First-principles data

Crystal; Symmetry; Method; Result
K₂Na₂SeTe; P4mm; DFT (PBEsol); "elastic constant C33 33.78 GPa; elastic constant C44 10.27 GPa; Poisson's ratio (Hill average) 0.268; longitudinal speed of sound in a polycrystal 3.430 km/s; transverse speed of sound in a polycrystal 1.931 km/s; elastic Debye temperature 203.4 K"
LuCuO₂; P6₃/mmc; DFT (r2SCAN); "elastic constant C33 327.8 GPa; elastic constant C44 15.50 GPa; Poisson's ratio (Hill average) 0.332"
SrPd₂SiAs; I4mm; DFT (PBEsol); "elastic constant C33 160.9 GPa; elastic constant C44 52.74 GPa; Poisson's ratio (Hill average) 0.311; longitudinal speed of sound in a polycrystal 4.717 km/s; transverse speed of sound in a polycrystal 2.471 km/s; elastic Debye temperature 310.9 K"
Ti2ZrVGe2; P-4m2; DFT (PBEsol); "elastic constant C33 298.3 GPa; elastic constant C44 66.81 GPa; Poisson's ratio (Hill average) 0.355"
Hf₃C₂N; P3̄m1; DFT (PBEsol); "elastic constant C33 503.9 GPa; elastic constant C44 208.9 GPa; Poisson's ratio (Hill average) 0.192; longitudinal speed of sound in a polycrystal 6.305 km/s; transverse speed of sound in a polycrystal 3.895 km/s; elastic Debye temperature 558.8 K"
LiCuInGaTe₄; I4̄; DFT (PBEsol); "elastic constant C33 57.15 GPa; elastic constant C44 19.35 GPa; highest zone-centre vibration of the computed cell 373.0 cm⁻¹; energy of mixing from Cu2InGaTe4 and Li2InGaTe4 in the I-4 structure 9.141 meV/atom; Poisson's ratio (Hill average) 0.316; longitudinal speed of sound in a polycrystal 3.347 km/s"
LaPdNiP₂; I4̄m2; hybrid DFT (HSE06); "elastic constant C33 231.0 GPa; elastic constant C44 87.42 GPa; Poisson's ratio (Hill average) 0.292; longitudinal speed of sound in a polycrystal 5.561 km/s; transverse speed of sound in a polycrystal 3.014 km/s; elastic Debye temperature 394.8 K"
Hf₄AuGaN₂; P6̄m2; DFT (PBEsol); "elastic constant C33 305.8 GPa; elastic constant C44 102.6 GPa; Poisson's ratio (Hill average) 0.272; longitudinal speed of sound in a polycrystal 4.752 km/s; transverse speed of sound in a polycrystal 2.661 km/s; elastic Debye temperature 354.8 K"
HfPt₄; I4/m; DFT (PBEsol); "elastic constant C33 328.5 GPa; elastic constant C44 104.0 GPa; Poisson's ratio (Hill average) 0.354; longitudinal speed of sound in a polycrystal 4.232 km/s; transverse speed of sound in a polycrystal 2.013 km/s; elastic Debye temperature 268.5 K"
Ag2CaSnS4; I-42m; DFT (PBEsol); "elastic constant C33 48.75 GPa; elastic constant C44 14.04 GPa; Poisson's ratio (Hill average) 0.420"
Ta2WV2C5; P3m1; DFT (PBEsol); "elastic constant C33 767.1 GPa; elastic constant C44 87.40 GPa; Poisson's ratio (Hill average) 0.302; longitudinal speed of sound in a polycrystal 6.692 km/s; transverse speed of sound in a polycrystal 3.561 km/s; elastic Debye temperature 545.6 K"
SrTlO6I; P312; DFT (PBEsol); "elastic constant C33 83.90 GPa; elastic constant C44 33.50 GPa; Poisson's ratio (Hill average) 0.318; longitudinal speed of sound in a polycrystal 4.498 km/s; transverse speed of sound in a polycrystal 2.322 km/s; elastic Debye temperature 312.0 K"
Ag2AuSbTe4; I-42m; DFT (PBEsol); "elastic constant C33 57.63 GPa; elastic constant C44 17.32 GPa; Poisson's ratio (Hill average) 0.396; longitudinal speed of sound in a polycrystal 3.101 km/s; transverse speed of sound in a polycrystal 1.288 km/s; elastic Debye temperature 137.0 K"
Al₆P₂AsSb₃; P3m1; DFT (PBEsol); "elastic constant C33 134.3 GPa; elastic constant C44 26.34 GPa; Poisson's ratio (Hill average) 0.279; Vickers hardness (empirical estimate) 5.020 GPa; longitudinal speed of sound in a polycrystal 5.432 km/s; transverse speed of sound in a polycrystal 3.007 km/s"
Ta₃Co₂Cu; P3̄m1; DFT (PBEsol); "elastic constant C33 361.0 GPa; elastic constant C44 37.01 GPa; Poisson's ratio (Hill average) 0.386; longitudinal speed of sound in a polycrystal 4.508 km/s; transverse speed of sound in a polycrystal 1.945 km/s; elastic Debye temperature 271.3 K"
ZrPt2SSe5; P3m1; rVV10; "elastic constant C33 39.13 GPa; elastic constant C44 19.26 GPa; Poisson's ratio (Hill average) 0.243"
TiMoN; P4/nmm; hybrid DFT (HSE06); "elastic constant C33 517.0 GPa; elastic constant C44 125.1 GPa; Poisson's ratio (Hill average) 0.268; longitudinal speed of sound in a polycrystal 7.955 km/s; transverse speed of sound in a polycrystal 4.476 km/s; elastic Debye temperature 655.4 K"
ScCu₂Ga₃; P6/mmm; DFT (PBEsol); "elastic constant C33 227.5 GPa; elastic constant C44 64.38 GPa; Poisson's ratio (Hill average) 0.261; longitudinal speed of sound in a polycrystal 5.271 km/s; transverse speed of sound in a polycrystal 2.999 km/s; elastic Debye temperature 401.3 K"
VCo3Si4; R3; DFT (PBEsol); "elastic constant C33 324.4 GPa; elastic constant C44 94.70 GPa; Poisson's ratio (Hill average) 0.304; longitudinal speed of sound in a polycrystal 7.300 km/s; transverse speed of sound in a polycrystal 3.874 km/s; elastic Debye temperature 575.1 K"
In₂AlPSb₂; I4̄m2; DFT (PBEsol); "elastic constant C33 77.32 GPa; elastic constant C44 33.68 GPa; Poisson's ratio (Hill average) 0.286; Vickers hardness (empirical estimate) 3.984 GPa; longitudinal speed of sound in a polycrystal 4.210 km/s; transverse speed of sound in a polycrystal 2.304 km/s"
PtNiGe; P4/nmm; DFT (PBEsol); "elastic constant C33 351.6 GPa; elastic constant C44 22.96 GPa; Drude plasma energy (mean over directions) 3.471 eV; Drude plasma energy (in the basal plane) 3.630 eV; Drude plasma energy (along c) 3.128 eV; resistivity times mean free path, ρλ (mean over directions) 28.90 10⁻¹⁶ Ω m²"
SrRhAl₆; P4/mmm; DFT (PBEsol); "elastic constant C33 135.3 GPa; elastic constant C44 44.53 GPa; Poisson's ratio (Hill average) 0.269; longitudinal speed of sound in a polycrystal 6.056 km/s; transverse speed of sound in a polycrystal 3.405 km/s; elastic Debye temperature 419.5 K"
Hf₂CuH₂; I4/mmm; DFT (PBEsol); "elastic constant C33 202.9 GPa; elastic constant C44 66.27 GPa; Drude plasma energy (mean over directions) 4.312 eV; Drude plasma energy (in the basal plane) 4.468 eV; Drude plasma energy (along c) 3.981 eV; resistivity times mean free path, ρλ (mean over directions) 9.890 10⁻¹⁶ Ω m²"
CsNa2BN2; I4/mmm; PBEsol+D3(BJ); "elastic constant C33 76.85 GPa; elastic constant C44 18.00 GPa; Poisson's ratio (Hill average) 0.297; longitudinal speed of sound in a polycrystal 4.684 km/s; transverse speed of sound in a polycrystal 2.518 km/s; elastic Debye temperature 334.2 K"
Ba₂AuO₂Cl; R3̄m; DFT (PBEsol); "elastic constant C33 62.97 GPa; elastic constant C44 11.64 GPa; Poisson's ratio (Hill average) 0.365; longitudinal speed of sound in a polycrystal 3.329 km/s; transverse speed of sound in a polycrystal 1.534 km/s; elastic Debye temperature 175.7 K"
Hf3S2Se2Te2; P3m1; HSE06+D3(BJ); "elastic constant C33 57.19 GPa; elastic constant C44 17.90 GPa; Poisson's ratio (Hill average) 0.205"
HfRu2Si2; I4/mmm; DFT (PBEsol); "elastic constant C33 337.4 GPa; elastic constant C44 69.33 GPa; Poisson's ratio (Hill average) 0.324; longitudinal speed of sound in a polycrystal 5.804 km/s; transverse speed of sound in a polycrystal 2.964 km/s; elastic Debye temperature 399.4 K"
ScHfN; P-6m2; HSE12s; "elastic constant C33 255.9 GPa; elastic constant C44 55.67 GPa; Poisson's ratio (Hill average) 0.237; longitudinal speed of sound in a polycrystal 5.530 km/s; transverse speed of sound in a polycrystal 3.248 km/s; elastic Debye temperature 430.1 K"
SrMgZnGa₂; I4̄m2; DFT (PBEsol); "elastic constant C33 87.94 GPa; elastic constant C44 38.52 GPa; Poisson's ratio (Hill average) 0.230; longitudinal speed of sound in a polycrystal 4.399 km/s; transverse speed of sound in a polycrystal 2.605 km/s; elastic Debye temperature 309.4 K"
Sr₂HfS₄; I4/mmm; DFT (LDA); "elastic constant C33 138.3 GPa; elastic constant C44 23.88 GPa; Poisson's ratio (Hill average) 0.296; longitudinal speed of sound in a polycrystal 5.033 km/s; transverse speed of sound in a polycrystal 2.709 km/s; elastic Debye temperature 309.9 K"
TiNbRu₆; P4/mmm; DFT (PBEsol); "elastic constant C33 389.2 GPa; elastic constant C44 161.1 GPa; Poisson's ratio (Hill average) 0.312; longitudinal speed of sound in a polycrystal 6.363 km/s; transverse speed of sound in a polycrystal 3.327 km/s; elastic Debye temperature 459.4 K"
Zr₂Ti₃Al; R3̄m; DFT (PBEsol); "elastic constant C33 204.5 GPa; elastic constant C44 47.61 GPa; Drude plasma energy (mean over directions) 3.026 eV; Drude plasma energy (in the basal plane) 2.995 eV; resistivity times mean free path, ρλ (mean over directions) 11.99 10⁻¹⁶ Ω m²; resistivity times mean free path, ρλ (in the basal plane) 11.97 10⁻¹⁶ Ω m²"